{"compound": "Co2Pt5NiSi8", "space_group": "Cm, monoclinic", "method": "MACE-MPA-0 (machine-learned potential)", "shear modulus (Hill average) [GPa]": 79.40, "Young's modulus (Hill average) [GPa]": 208.8, "Poisson's ratio (Hill average)": 0.315, "longitudinal speed of sound in a polycrystal [km/s]": 5.364, "transverse speed of sound in a polycrystal [km/s]": 2.788, "elastic Debye temperature [K]": 385.6}
{"compound": "BaCrSiO5", "space_group": "C2/c, monoclinic", "method": "r2SCAN", "net moment [μB per atom]": 0.2}
{"compound": "Rb2TeO3", "space_group": "C2/m, monoclinic", "system": "+2% (010) biaxial strain", "method": "GLLB-SC", "calculated band gap [eV]": 6.1}
{"compound": "Pb2Pd3As", "space_group": "R-3m, rhombohedral", "method": "PBE", "density [g/cm³]": 11.22, "mean distance to the nearest neighbour [Å]": 2.737, "lattice constant a [Å]": 5.886, "lattice constant c [Å]": 11.96, "mean distance from the As site to its 6 nearest neighbours [Å]": 2.620}